1. BMe3 adsorbed on Si(100)-(2×1), with one OH and one H on each dimer, and every OH on the same side of the row, coverage 0.85 per nm², intact: r2SCAN+rVV10 net Bader charge on the adsorbate -0.05 e, vacuum level shift on adsorption 0.45 eV
2. Al(CH3CH(CH2)CH3)(Me-amd) adsorbed on Al/Rh-terminated RhAl(110), Me-amd: N,N'-dimethylacetamidinate: rev-vdW-DF2 net Bader charge on the adsorbate 0.50 e, work function change on adsorption (one adsorbate per 1.77 nm²) -0.90 eV, highest harmonic wavenumber of the adsorbate 3045 cm-1
3. CH3C(O)CC(CH)O adsorbed on Mo(110): rev-vdW-DF2 net Bader charge on the adsorbate -2.50 e, work function change on adsorption (one adsorbate per 1.12 nm²) -0.40 eV, highest harmonic wavenumber of the adsorbate 3043 cm-1
4. HfCl4 adsorbed on bare α-quartz SiO2(0001), closed by siloxane bridges, coverage 0.70 per nm², intact: r2SCAN+rVV10 net Bader charge on the adsorbate 0.02 e, vacuum level shift on adsorption 0.07 eV
5. CF2C(O)O(ads) on Ru(0001): rev-vdW-DF2 net Bader charge on the adsorbate -0.98 e, work function change on adsorption (one adsorbate per 1.02 nm²) 0.41 eV, highest harmonic wavenumber of the adsorbate 1329 cm-1
6. GeH4 on free-standing monolayer MoS2 with 1/16 of the top-layer S atoms removed, coverage 0.72 per nm², intact: r2SCAN+rVV10 net Bader charge on the adsorbate -0.01 e, vacuum level shift on adsorption -0.02 eV
7. MgCp2 adsorbed on fluorinated β-Ga2O3(010), with 2.9 terminal F and 8.7 bridging F per nm², coverage 0.73 per nm², intact: r2SCAN+rVV10 (remark: partly dissociated, with a bond stretched by over 18%; the surface is metastable, as it has a lower form; a bond of the surface opens) net Bader charge on the adsorbate 1.02 e, vacuum level shift on adsorption -1.17 eV
8. Zn(C2H5)(ads) on Ni(111): rev-vdW-DF2 net Bader charge on the adsorbate 0.25 e, work function change on adsorption (one adsorbate per 0.85 nm²) -0.33 eV, highest harmonic wavenumber of the adsorbate 3007 cm-1
9. SiH3* on Si-terminated C54-TiSi2(111): rev-vdW-DF2 net Bader charge on the adsorbate -0.10 e, work function change on adsorption (one adsorbate per 1.36 nm²) -0.15 eV, highest harmonic wavenumber of the adsorbate 2158 cm-1
10. CH3CHNHCH3(ads) on Rh(111): rev-vdW-DF2 net Bader charge on the adsorbate 0.06 e, work function change on adsorption (one adsorbate per 1.01 nm²) -1.10 eV, highest harmonic wavenumber of the adsorbate 3307 cm-1
11. IrOCp adsorbed on Ir(211): rev-vdW-DF2 (remark: some starts fell apart, so it may be short-lived) net Bader charge on the adsorbate -0.35 e, work function change on adsorption (one adsorbate per 1.09 nm²) -0.93 eV, highest harmonic wavenumber of the adsorbate 3116 cm-1
12. HBr adsorbed on bare Al(111), coverage 0.91 per nm², intact: r2SCAN+rVV10 (remark: at best metastable, as a reacted form is lower in r2SCAN+rVV10; some Bader basins are ill defined) net Bader charge on the adsorbate -0.11 e
13. SiMe3Cl adsorbed on bare cubic TaN(100), distorted, coverage 0.65 per nm², intact: r2SCAN+rVV10 (remark: the thin slab distorts; the surface is metastable, as it has a lower form; at best metastable, as a reacted form is lower in r2SCAN+rVV10) net Bader charge on the adsorbate -0.02 e, work function change on adsorption -0.73 eV
14. CH3CH/NbSi2(10-12) (Si-terminated): rev-vdW-DF2 net Bader charge on the adsorbate -1.29 e, work function change on adsorption (one adsorbate per 1.53 nm²) -0.24 eV, highest harmonic wavenumber of the adsorbate 3008 cm-1
15. Mn(EtCp)2 adsorbed on bare Cu(111), coverage 0.67 per nm², intact: r2SCAN+rVV10 net Bader charge on the adsorbate 0.32 e, work function change on adsorption -1.39 eV, magnitude of the adsorbate's Hirshfeld spin moment 1.48 μB
16. H adsorbed on the Co/Si-terminated CoSi(100) surface with 15.4 preadsorbed Si atoms per nm², 1.17 nm² cell: rev-vdW-DF2 (remark: the surface itself rearranges; the layer rearranges into a higher form than its reference, and a lower one may exist) net Bader charge on the adsorbate -0.62 e, work function change on adsorption -0.02 eV, highest harmonic wavenumber of the adsorbate 2037 cm-1